Calculated properties

At the DFT (r2SCAN) level, PbLi2 (Cmcm) shows a density of states within about 0.2 eV of the Fermi level of 0.248 states/eV per atom.
At the DFT (PBEsol) level, Ga2Zn2ScSr (P-3m1) shows a bulk modulus of 62 GPa.
According to PET-OMat-S (machine-learned potential), Al3Co2Nb3 (P-62m) (on the lattice of Nb3Co2In3) (remark: without LO-TO splitting) has a top optical phonon of 243 cm⁻¹.
At the hybrid DFT (HSE06) level, InRuSc2 (P4/mmm) (at 4.5 GPa) (remark: without LO-TO splitting) shows a top optical phonon of 325 cm⁻¹.
At the DFT (r2SCAN) level, barium aluminum niobate (Fm-3m) shows a volume of 12.7 Å³ per atom.
At the DFT (PBEsol) level, SnFe2Mn (Fm-3m) (remark: not the ground state) shows a bulk modulus of 203 GPa.
According to HSEsol, BaCaZn2Si2 (P-3m1) (on the lattice of BaCaZn2Ge2) has a calculated band gap of 0.00 eV.
At the DFT (PBEsol) level, NbTaCa4N6 (C2) shows a bulk modulus of 126 GPa.
According to DFT (PBEsol), TiHf3C2N2 (Cmmm) has a resistivity at 300 K of 16.1 μΩ cm.
At the PET-OMat-S (machine-learned potential) level, CaCoMnGe2 (I-4m2) (remark: without LO-TO splitting) shows a top optical phonon of 279 cm⁻¹.
According to MS-PBEl, Pb4S2SeTe (P4mm) has a calculated band gap of 0.61 eV.
According to DFT (PBEsol), calcium trisulfide (Aea2) has a hole mass (harmonic mean over directions) of 0.606 m_e and a highest zone-centre vibration of the computed cell of 479.6 cm⁻¹.
At the DFT (PBEsol) level, In2MgBa (Fm-3m) (remark: without LO-TO splitting) shows a top optical phonon of 138 cm⁻¹.
According to hybrid DFT (HSE06), AgVF6 (C2/m) (-1% uniaxial strain along [010]) has a calculated band gap of 2.11 eV.
At the BEEF-vdW level, Al5Rh4Nb (P4/mmm) shows a lowest optical phonon at the zone centre (negative if imaginary) of 76.15 cm⁻¹.
At the hybrid DFT (HSE06) level, NaSe (P-1) shows a calculated smallest direct gap of 2.150 eV.
At the HISS level, AlVZnO4 (Imma) shows a volume of 9.9 Å³ per atom.
At the PET-OMat-S (machine-learned potential) level, lead tungsten oxide (I41/a) (on the lattice of CaWO4) shows a lowest optical phonon at the zone centre (negative if imaginary) of 11.68 cm⁻¹.
According to DFT (PBEsol), Ba2SrNa (Cmmm) (remark: doubtful: it relaxed to a cell whose proportions differ from the given one's by over 8%) has a volume of 52.9 Å³ per atom.
According to DFT (PBEsol), dicalcium cuprate (Immm) (-1% biaxial strain in the (100) plane) has a lowest optical phonon at the zone centre (negative if imaginary) of 166.4 cm⁻¹.
At the vdW-DF level, MgInIBrCl (Pmmm) shows a highest zone-centre vibration of the computed cell of 304.5 cm⁻¹.
At the DFT (PBEsol) level, GaAlS3 (Cc) shows a mean electronic relative permittivity of 5.726 and a long-wavelength refractive index (mean over directions) of 2.393.
According to hybrid DFT (HSE06), MgCa2N2 (C2/m) (-1% biaxial strain in the (001) plane) has a calculated band gap of 1.18 eV.
According to DFT (r2SCAN), Zn2Sb2O7 (C2/c) has a mean distance from the Sb site to its 4 nearest neighbours of 1.906 Å.
According to DFT (PBEsol), Al5As3Sb2 (I-4m2) has a lowest optical phonon at the zone centre (negative if imaginary) of 52.24 cm⁻¹.
At the hybrid DFT (HSE06) level, Ni2NbSi2 (I4/mmm) shows a bulk modulus of 212 GPa.
According to HISS, Zn2SnBe2Te5 (Imm2) has a calculated band gap of 1.16 eV.
At the DFT (r2SCAN) level, Al2In3P2Sb3 (R3m) (+3% biaxial strain in the (0001) plane) shows a volume of 30.2 Å³ per atom.
At the hybrid DFT (HSE06) level, AlAg2Y3 (P4/mmm) (remark: doubtful: it includes the strain energy of another functional's geometry) shows an energy of formation of -0.41 eV per atom.
At the PET-OMAD-S (machine-learned potential) level, Ga2In2AsSb3 (P-4m2) (on the lattice of In2Al2AsSb3) (remark: without LO-TO splitting) shows a top optical phonon of 210 cm⁻¹.
According to r2SCAN+rVV10, GeSb2Se4 (R-3m) (at 0.5 GPa) has a change in volume of -1.279 %.
According to r2SCAN+D4, CdPSe3 (R-3) (remark: doubtful: it includes the strain energy of another functional's geometry) has an energy of formation of -0.41 eV per atom.